[r2SCAN molecular dynamics] silicon carbide (space group #186), primary knock-on carbon atom, polytype 4H, PKA site: one of the inequivalent sites, coordination: 4 Si, cell: 192 atoms, 0 K, recoil angle: ~3° to [0001] and 68° to a bonded neighbor's direction, impact parameter: 0.2 Å to Si at 3.1 Å along the recoil axis, recoil energy: 97.2 eV, one trajectory: residual C vacancy count = 1, residual Si vacancy count = 0.00, final count of defect atoms (interstitials + shifted atoms + antisites) = 3, number of replacement atoms (excluding antisites) = 1, final PKA distance d_final from its starting site = 3.0 Å